Q: What does r2SCAN give for SrZrSi$_{2}$O$_{7}$ (C2) (+2% biaxial strain in the (001) plane)?
A: The energy difference ΔE with respect to the unstrained lattice is 6.684 meV/atom and the mean in-plane stress (negative in compression) is 4.146 GPa.

Task: estimate the r2SCAN result for Sn$_{4}$SSe$_{3}$ (R-3m) (-3.6% uniaxial strain along [1-100], other dimensions held).
Answer: energy difference ΔE with respect to the unstrained lattice 10.86 meV/atom and uniaxial stress σ (positive in tension) -3.766 GPa

Task: estimate the PET-OMat-S (machine-learned potential) result for c-zirconium(IV) nitride (I-43d) (+1% biaxial strain in the (001) plane).
Answer: energy difference ΔE with respect to the unstrained lattice 2.447 meV/atom and mean in-plane stress (negative in compression) 3.405 GPa

Q: What does r2SCAN give for Al$_{3}$Ga$_{2}$Sb$_{2}$As$_{3}$ (Cm) (-0.5% biaxial strain in the (001) plane)?
A: The energy difference ΔE with respect to the unstrained lattice is 0.496 meV/atom and the mean in-plane stress (negative in compression) is -0.635 GPa.

Q: What does r2SCAN give for LiSi$_{2}$P$_{3}$ (Imm2) (+1.5% shear strain between [001] and [100])?
A: The energy difference ΔE with respect to the unstrained lattice is 0.627 meV/atom and the τ$_{shear}$ is 0.700 GPa.

Task: estimate the mBEEF result for rhombohedral BaTiO3 (R3m) (+3% biaxial strain in the (10-10) plane).
Answer: energy difference ΔE with respect to the unstrained lattice 11.36 meV/atom and mean in-plane stress (negative in compression) 3.742 GPa

Q: What does rVV10 give for Sn$_{3}$PtS$_{6}$Se$_{2}$ (P3m1) (+1.2% uniaxial strain along [11-20])?
A: The energy difference ΔE with respect to the unstrained lattice is 1.066 meV/atom and the uniaxial stress σ (positive in tension) is 1.193 GPa.

Task: estimate the PET-OMAD-S (machine-learned potential) result for Pd$_{2}$AuZn$_{3}$ intermetallic (P4/mmm) (+0.5% biaxial strain in the (001) plane).
Answer: energy difference ΔE with respect to the unstrained lattice 0.163 meV/atom and mean in-plane stress (negative in compression) 0.361 GPa

Task: estimate the LDA result for zinc-blende aluminum nitride (+2% biaxial strain in the (001) plane).
Answer: energy difference ΔE with respect to the unstrained lattice 6.798 meV/atom and mean in-plane stress (negative in compression) 5.195 GPa

Task: estimate the PET-OMat-S (machine-learned potential) result for Cd$_{4}$MgZnSe$_{5}$Te (Cm) (-1% biaxial strain in the (001) plane).
Answer: energy difference ΔE with respect to the unstrained lattice 1.145 meV/atom and mean in-plane stress (negative in compression) -0.628 GPa

Q: What does r2SCAN give for GaAl3N4 (Amm2) (-1% uniaxial strain along [100])?
A: The energy difference ΔE with respect to the unstrained lattice is 1.191 meV/atom and the uniaxial stress σ (positive in tension) is -3.420 GPa.

Q: What does rVV10 give for the magnesium silver tin sulfide MgAg$_{2}$SnS$_{4}$ (P-42m) (-1% biaxial strain in the (001) plane)?
A: The energy difference ΔE with respect to the unstrained lattice is 0.694 meV/atom and the mean in-plane stress (negative in compression) is -0.464 GPa.

Task: estimate the r2SCAN result for the calcium magnesium selenide CaMgSe$_{2}$ (P4/mmm) (-1% biaxial strain in the (100) plane).
Answer: energy difference ΔE with respect to the unstrained lattice 1.890 meV/atom and mean in-plane stress (negative in compression) -1.258 GPa

Task: estimate the SevenNet-0 (machine-learned potential) result for the copper cadmium indium selenide CuCd$_{2}$InSe$_{4}$ (Cm) (+2% biaxial strain in the (010) plane).
Answer: energy difference ΔE with respect to the unstrained lattice 4.254 meV/atom and mean in-plane stress (negative in compression) 1.245 GPa

Task: estimate the SevenNet-l3i5 (machine-learned potential) result for the cesium lithium thallium chloride Cs$_{2}$LiTlCl$_{6}$ (Fm-3m) (+1.5% biaxial strain in the (001) plane, other dimensions held).
Answer: energy difference ΔE with respect to the unstrained lattice 1.665 meV/atom and mean in-plane stress (negative in compression) 0.567 GPa

Task: estimate the PET-OMat-S (machine-learned potential) result for Au$_{4}$AgSn$_{3}$ intermetallic (Pmm2) (-1% uniaxial strain along [001]).
Answer: energy difference ΔE with respect to the unstrained lattice 0.170 meV/atom and uniaxial stress σ (positive in tension) -0.229 GPa